Simulation summary

Compound; System; Theory; Remark; Result
gaseous BMe2(CH2SiMe3); name: dimethyl(trimethylsilylmethyl)borane; ωB97X-D3(BJ); -; "Hirshfeld charge q(B) 0.18 e; stockholder (Hirshfeld) charge on each methyl ligand -0.07 e; Hirshfeld charge on the trimethylsilylmethyl ligand -0.04 e"
reaction Sc(MeCp)* → Sc(cyclo[C(CH2)CHCHCHCH])* + H* on Sc/Si-terminated ScSi(010) (axes c < a < b); -; harmonic transition-state theory on rev-vdW-DF2; "this method missed its lab check on barriers; the barrier may be too low, as DFT didn't follow the whole path"; "log10 of the forward rate constant in s⁻¹ at 200 °C 8.8; log10 of the forward rate constant in s⁻¹ at 300 °C 9.4; log10 of the forward rate constant in s⁻¹ at 400 °C 9.9; log10 of the site-normalized backward rate constant in s⁻¹ at unit coverages, 300 °C 6.0"
regular Si atom (as a self-trapping site) near the interface of HfO2/nitrided SiO2 on Si(001); 2.9 Å into the amorphous SiO2 from interface 3, the second interface of SiO2 with HfO2, at a site bonded to 4 O, Fermi level at the VBM of Si; HSE; "one site in one model; not checked against measurements"; relative formation energy at q = 0, referenced to the neutral site as built 0.00 eV
reaction Cu(dmap)2* → Cu(CH3N(CH3)CH2CH(CH2)O)(dmap)* + H* on Al-terminated θ-CuAl2(001) precovered with 21.9 Cu per nm²; 1.83 nm² cell, dmap: 1-dimethylamino-2-propoxide; harmonic transition-state theory on RPBE//rev-vdW-DF2; "the surface itself rearranges; a bond is so stretched that an adsorbate may be little more than its pieces; the layer has a lower arrangement that the search missed; the layer is metastable; may be too fast, as any rise to the separated fragments isn't counted"; "log10 of the forward rate constant in s⁻¹ at 200 °C -6.6; log10 of the forward rate constant in s⁻¹ at 300 °C -3.2; log10 of the forward rate constant in s⁻¹ at 400 °C -0.9"